At the r2SCAN meta-GGA level, a free-standing 0.77 nm diameter [001] nanowire of Pt2Si (I4/mmm) (18 atoms per repeat, as Pt12Si6, 300 K, current along the wire, by projection on atomic spheres) (remark: magnetic here, unlike the bulk, perhaps spuriously; another spin state competes; very sensitive to the Fermi level) shows a fraction of the ballistic conductance carried by undercoordinated atoms of 86.0 %.